Simulation summary

We ran transition-state theory on r2SCAN+rVV10 with rev-vdW-DF2's prefactor on one carbon atom adsorbed on the bare (001) face of β-phase Mo$_{2}$N (remark: this method missed its lab check on barriers; the slab's magnetism may be an artefact) and found that its k$_{hop}$ per path along the easiest direction (T = 25 °C) is 2.7e-30 s⁻¹, its k$_{hop}$ per path along the easiest direction (T = 100 °C) is 9.8e-22 s⁻¹, its k$_{hop}$ per path along the easiest direction (T = 250 °C) is 5.6e-12 s⁻¹ and its k$_{hop}$ per path along the easiest direction (T = 400 °C) is 1.5e-06 s⁻¹.